DFT results

[MACE-MPA-0 (machine-learned potential)] Ga3AlN3P (P3m1), sulfur at the nitrogen position (next to 1 Al and 3 Ga), substituted fraction x = 1/12: substitution energy = 1.26 eV
[PBE+D3(BJ)] GeSSe (P3m1), N substituting for S, 1 in 9: substitution energy = 2.42 eV
[PBE] MgScB4 (Pmmm), copper at the magnesium position, substituted fraction x = 1/4 (remark: doubtful: it includes the strain energy of another functional's geometry): substitution energy = 1.22 eV
[PET-MAD-S 1.6 (machine-learned potential)] TaIrCo2 (P4/mmm), Pd substituting for Ir, 1 in 8: substitution energy = 0.61 eV